## gaseous B(CF3)3, name: tris(trifluoromethyl)borane
ωB97M-V without VV10//ωB97X-D3(BJ) results
μ_tot: 0.01 D

## gaseous TaCl3(OiPr)2
PBE0-D3(BJ) results
molecular dipole: 4.41 D
HOMO energy level: -8.28 eV
computed H-L gap: 5.88 eV
ZPE: 526.4 kJ/mol
molar entropy under standard conditions of pressure, 298 K: 581 J/(mol K)
harmonic vibrational frequency of the most intense IR band: 1038 1/cm

## gaseous RhO, name: rhodium monoxide
ωB97M-V without VV10//ωB97X-D3(BJ) results
μ_tot: 4.22 D

## gaseous NiH(SiHCl2)(CO)3
ωB97X-D3(BJ) results
μ_tot: 2.22 D

## isolated system of one neutral magnesium atom and one neutral rhodium atom, most stable electronic state found, plus sign indicates excess positive charge on the Rh side
scalar-relativistic r²SCAN results
dipole at 1.8 Å internuclear separation: -0.88 D
dipole at 2 Å internuclear separation: -0.99 D
dipole at 2.2 Å internuclear separation: -0.85 D

## gaseous MeCN, name: acetonitrile
ωB97M-V without VV10//ωB97X-D3(BJ) results
μ_tot: 4.03 D
static electronic polarizability (αxx + αyy + αzz)/3: 4.40 Å³

## gaseous VCp2
PBE0-D3(BJ) results
molecular dipole: 0.00 D
HOMO energy level: -5.40 eV
computed H-L gap: 4.85 eV
ZPE: 442.9 kJ/mol
molar entropy under standard conditions of pressure, 298 K: 387 J/(mol K)
harmonic vibrational frequency of the most intense IR band: 800 1/cm

## gaseous Hf(C5H4Me)2Cl2, from the crystal with space group Pnma, 4 formula units per primitive cell
rev-vdW-DF2 results
total dipole moment μ_tot: 3.68 D
average hafnium–chlorine bond length: 2.406 Å
average hafnium–carbon bond length: 2.506 Å

## isolated system of one neutral phosphorus atom and one neutral gold atom, most stable electronic state found, plus sign indicates excess positive charge on the Au side
scalar-relativistic r²SCAN results
dipole at 2 Å internuclear separation: 1.51 D

## isolated system of one neutral magnesium atom and one neutral molybdenum atom, most stable electronic state found, plus sign indicates excess positive charge on the Mo side
scalar-relativistic r²SCAN results
dipole at 0.2 Å internuclear separation: -0.95 D
dipole at 0.25 Å internuclear separation: 1.21 D
dipole at 0.3 Å internuclear separation: 2.02 D
dipole at 0.35 Å internuclear separation: 3.21 D
dipole at 0.4 Å internuclear separation: 4.36 D
dipole at 0.45 Å internuclear separation: -0.94 D

## gaseous Lu(NEt2)3
PBE0-D3(BJ) results
molecular dipole: 3.36 D
HOMO energy level: -5.18 eV
computed H-L gap: 4.41 eV
ZPE: 1080.7 kJ/mol
molar entropy under standard conditions of pressure, 298 K: 682 J/(mol K)
harmonic vibrational frequency of the most intense IR band: 2927 1/cm

## gaseous Ir(acac), name: (acetylacetonato)iridium
ωB97M-V without VV10//ωB97X-D3(BJ) results
μ_tot: 2.39 D

## isolated system of one neutral yttrium atom and one neutral xenon atom, most stable electronic state found, plus sign indicates excess positive charge on the Xe side
scalar-relativistic r²SCAN results
dipole at 0.8 Å internuclear separation: 0.84 D
dipole at 0.9 Å internuclear separation: 1.52 D
dipole at 1 Å internuclear separation: 2.08 D
dipole at 1.1 Å internuclear separation: 1.92 D
dipole at 1.2 Å internuclear separation: 1.10 D
dipole at 1.3 Å internuclear separation: 0.96 D

## an isolated pair of neutral Sb and Xe atoms, lowest electronic state found, positive if the Xe end is positive
scalar-relativistic r²SCAN results
dipole at 1.4 Å internuclear separation: 3.46 D
dipole at 1.5 Å internuclear separation: 3.62 D
dipole at 1.6 Å internuclear separation: 3.74 D
dipole at 1.8 Å internuclear separation: 3.86 D
dipole at 2 Å internuclear separation: 3.83 D
dipole at 2.2 Å internuclear separation: 3.69 D

## isolated system of one neutral beryllium atom and one neutral bromine atom, most stable electronic state found, plus sign indicates excess positive charge on the Br side
scalar-relativistic r²SCAN results
dipole at 0.35 Å internuclear separation: 0.01 D
dipole at 0.4 Å internuclear separation: -1.21 D
dipole at 0.45 Å internuclear separation: -1.23 D
dipole at 0.5 Å internuclear separation: -0.84 D
dipole at 0.6 Å internuclear separation: 0.13 D
dipole at 0.7 Å internuclear separation: 1.30 D

## gaseous Ru(C9H12)(C6H10)(CO) (C9H12 has SMILES C1=CC2CC=CC(C1)C2, C6H10 has SMILES C=C(C)C(=C)C), from the crystal with space group P-1, 2 formula units per primitive cell
rev-vdW-DF2 results
total dipole moment μ_tot: 2.97 D
average ruthenium–carbon bond length: 2.186 Å

## gaseous MoHCpI(CO)(NO)
ωB97X-D3(BJ) results
μ_tot: 5.23 D

## gaseous MoO(NH2NH)(OH)Cl2
ωB97X-D3(BJ) results
μ_tot: 6.58 D

## isolated system of one neutral sodium atom and one neutral strontium atom, most stable electronic state found, plus sign indicates excess positive charge on the Sr side
scalar-relativistic r²SCAN results
dipole at 1.1 Å internuclear separation: 2.27 D
dipole at 1.2 Å internuclear separation: 2.29 D
dipole at 1.3 Å internuclear separation: 2.29 D
dipole at 1.4 Å internuclear separation: 3.06 D
dipole at 1.5 Å internuclear separation: 2.75 D
dipole at 1.6 Å internuclear separation: 2.38 D

## isolated system of one neutral antimony atom and one neutral mercury atom, most stable electronic state found, plus sign indicates excess positive charge on the Hg side
scalar-relativistic r²SCAN results
dipole at 0.4 Å internuclear separation: -0.48 D
dipole at 0.45 Å internuclear separation: -0.70 D
dipole at 0.5 Å internuclear separation: -0.75 D
dipole at 0.6 Å internuclear separation: -0.17 D
dipole at 0.7 Å internuclear separation: -1.37 D
dipole at 0.8 Å internuclear separation: 0.59 D

## gaseous AgH, name: silver monohydride
ωB97M-V without VV10//ωB97X-D3(BJ) results
μ_tot: 3.32 D

## isolated system of one neutral oxygen atom and one neutral gallium atom, most stable electronic state found, plus sign indicates excess positive charge on the Ga side
scalar-relativistic r²SCAN results
dipole at 0.4 Å internuclear separation: 2.34 D
dipole at 0.45 Å internuclear separation: 2.97 D
dipole at 0.5 Å internuclear separation: 3.54 D
dipole at 0.6 Å internuclear separation: 4.55 D
dipole at 0.7 Å internuclear separation: -2.61 D
dipole at 0.8 Å internuclear separation: -2.52 D

## gaseous AlH3(NCMe), name: (acetonitrile)trihydridoaluminium
ωB97M-V without VV10//ωB97X-D3(BJ) results
μ_tot: 8.46 D

## gaseous Al(CH3O)I2
PBE0-D3(BJ) results
magnitude of the electric dipole moment, μ: 1.27 D
HOMO energy level: -7.78 eV
computed H-L gap: 6.34 eV
zero-point energy: 116.3 kJ/mol
molar entropy in the standard state at 298 K: 399 J/(mol K)

## gaseous GaBr3(CO), name: tribromo(carbonyl)gallium
ωB97M-V without VV10//ωB97X-D3(BJ) results
μ_tot: 2.55 D

## gaseous Sn(allyl)2, name: bis(allyl)tin
ωB97M-V without VV10//ωB97X-D3(BJ) results
μ_tot: 0.62 D

## gaseous NbOF3
PBE0-D3(BJ) results
molecular dipole: 1.19 D
HOMO energy level: -10.72 eV
computed H-L gap: 8.44 eV
ZPE: 25.6 kJ/mol
molar entropy under standard conditions of pressure, 298 K: 322 J/(mol K)
harmonic vibrational frequency of the most intense IR band: 715 1/cm

## isolated system of one neutral potassium atom and one neutral germanium atom, most stable electronic state found, plus sign indicates excess positive charge on the Ge side
scalar-relativistic r²SCAN results
dipole at 1.8 Å internuclear separation: -6.46 D
dipole at 2 Å internuclear separation: -6.67 D
dipole at 2.2 Å internuclear separation: -6.01 D
dipole at 2.4 Å internuclear separation: -7.21 D
dipole at 2.6 Å internuclear separation: -8.02 D

## gaseous WPhF5
PBE0-D3(BJ) results
molecular dipole: 4.13 D
HOMO energy level: -8.04 eV
computed H-L gap: 3.90 eV
ZPE: 269.2 kJ/mol
molar entropy under standard conditions of pressure, 298 K: 471 J/(mol K)
harmonic vibrational frequency of the most intense IR band: 693 1/cm

## gaseous RhH(SiHCl2)Cl(PF3)2
ωB97X-D3(BJ) results
μ_tot: 2.95 D

## gaseous BMeF2
PBE0-D3(BJ) results
molecular dipole: 1.69 D
HOMO energy level: -10.28 eV
computed H-L gap: 10.04 eV
ZPE: 120.9 kJ/mol
molar entropy under standard conditions of pressure, 298 K: 289 J/(mol K)
harmonic vibrational frequency of the most intense IR band: 1387 1/cm

## gaseous GeCl2(NHMe2), name: dichloro(dimethylamine)germanium
ωB97M-V without VV10//ωB97X-D3(BJ) results
μ_tot: 6.06 D